DFT results

Crystal	Symmetry	System	Functional	off-centre shift Δr of F (max. of 2 unique values) [Å]
Cu	Fm-3m	F-F pair (F on Cu's site), 108-site supercell, 5.12 Å apart, on lattice sites 4.37 Å apart, sharing no host neighbours	r2SCAN meta-GGA	0.46